DFT results

## Al₃N₂As [P3m1, #156]
mBEEF results
density of states within about 0.4 eV of the Fermi energy: 0.085 states/eV per atom

## Ti₈Si₂C₃N₃ [P3̄m1, #164], zirconium substitutional on titanium (next to 6 N), 4.17% Zr
HSE12s results
density of states within about 0.4 eV of the Fermi energy: 0.248 states/eV per atom

## InGa₅N₅Sb [P3m1, #156], phosphorus substitutional on nitrogen (site 3 of 5), 1 in 15
DFT (PBEsol) results
density of states within about 0.4 eV of the Fermi energy: 0.121 states/eV per atom

## Hf₄TaSe₁₀ [P1̄, #2]
HSEsol results
density of states within about 0.4 eV of the Fermi energy: 0.219 states/eV per atom

## CsNa₂Bi [Pmmn, #59], neutral sodium vacancy, 32-atom cell
DFT (PBEsol) results
density of states within about 0.4 eV of the Fermi energy: 0.735 states/eV per atom

## NbVMo₆ [P4/mmm, #123], tantalum substitutional on niobium, 1 in 4
WC results
density of states within about 0.4 eV of the Fermi energy: 0.556 states/eV per atom

## ZrNb₅Ir₂ [P4̄m2, #115]
AM05 results
density of states within about 0.4 eV of the Fermi energy: 0.721 states/eV per atom

## Zr₆CoAs₂ [P31m, #157]
optB86b-vdW results
density of states within about 0.4 eV of the Fermi energy: 0.873 states/eV per atom

## ordered PdSe₀.₇₅S₁.₂₅ [P3m1, #156]
HSE06+D3(BJ) results
density of states within about 0.4 eV of the Fermi energy: 0.245 states/eV per atom
ΔE_mix vs. P3̄m1 PdSe₂ and P3̄m1 PdS₂: 3.618 meV/atom

## MgLa₂CBi [P4/mmm, #123], neutral interstitial boron, 40-atom cell
SCAN+rVV10 results
density of states within about 0.4 eV of the Fermi energy: 0.411 states/eV per atom

## Y₈Sb₃Te₄ [C2/m, #12], bismuth substitutional on antimony (site 1 of 2), 1 in 6
r2SCAN meta-GGA results
density of states within about 0.4 eV of the Fermi energy: 0.467 states/eV per atom

## Co₆Pd₂Ni [C2/m, #12]
r2SCAN meta-GGA results
density of states within about 0.4 eV of the Fermi energy: 0.839 states/eV per atom
near-E_F spin polarization: -71.65 %
highest spin magnetic moment among all atomic sites: 1.959 μB